At the TASK level, BaSrPb4O6 [Amm2] shows a theoretical min. direct gap of 2.650 eV.